Simulation summary

CH₃OH(ads) → CH₂OH(ads) + H(ads) on Ir(211) at a CH₂CHCH₂ precoverage of 1.8 nm⁻², lateral cell area: 1.09 nm²; r2SCAN+rVV10//rev-vdW-DF2 (remark: the same calculation in rev-vdW-DF2 missed its lab check on clean surfaces' barriers; any barrier to entering the layer is left out); transition-state energy referenced to the vapour-phase reactant: -0.44 eV
gas-phase reaction TaF₅ + HBr → TaBrF₄ + HF; transition-state theory with Eckart tunneling on ωB97M-V//ωB97X-D3(BJ) (remark: this method missed its lab check on rates); log₁₀[k∞(100 °C)/(cm³ molec⁻¹ s⁻¹)]: -16.6; log₁₀[k∞(200 °C)/(cm³ molec⁻¹ s⁻¹)]: -15.8; log₁₀[k∞(300 °C)/(cm³ molec⁻¹ s⁻¹)]: -15.3; log₁₀[k∞(400 °C)/(cm³ molec⁻¹ s⁻¹)]: -14.9
wurtzite AlN in P63mc, Be on Al's site next to a vacancy of N, charge 0, Cs symmetry; RPBE at r2SCAN's lattice; mean Be–N distance (defect Be to 3 N neighbours): 1.709 Å
S at the (213̄1) twin interface of hcp Ru, Ru substitutional site, 0.9 Å off the boundary plane, 1 solute/0.93 nm²; r²SCAN (remark: this method missed its lab check); segregation energy from substitutional solution in bulk ruthenium (negative when the solute is bound): -2.18 eV